DFT results

[DFT-r2SCAN] amorphous InGaZnO4 with a low mass density of 5.53 g cm⁻³, O atom (bonded to 1 In and 2 Ga; 3.86 Å from the defect) at an O vacancy (charge +2; the missing O was bonded to 3 In and 1 Zn; nearest metals In at 2.2 Å, In at 2.4 Å, In at 2.8 Å, In at 3.3 Å and Zn at 3.5 Å) (remark: not checked against measurements; a learned potential made the glass; includes a lasting rearrangement of the glass; without the cell's charged background, about 0.2 eV higher per unit of positive charge; with the core hole its sign may differ): initial-state contribution to the O 1s binding energy shift from the average over O atoms in the defect-free film = 1.07 eV, initial-state O 1s core-level shift (CLS) from the same atom's binding energy in the pristine structure = 0.32 eV